Q: What does DFT-r2SCAN give for scheelite-type WBaO$_{4}$?
A: The isotropic shear modulus is 26.2 GPa, the isotropic Young's modulus is 69.1 GPa, the isotropic Poisson's ratio is 0.318, the elastic constant C11 is 98.9 GPa, the elastic constant C12 is 57.4 GPa and the elastic constant C13 is 44.2 GPa.